Computed values

Crystal & System & Functional & Remark & Average bond-vector distortion on doping, cation layer 7 counted from the P⁺ face [Å] \\
\hline
unsupported w-ZnO(0001) film (P6_3mc, 7 cation layers) & 2×2 cell, with 2 × (OH⁻ added on the positive face and H⁺ added on the negative face), doped with 1 Ca for Zn per 36 Å² cell, dopants in the outermost cation layer at the polarization's positive face & r²SCAN+rVV10 & not checked against measurements & 0.00 \\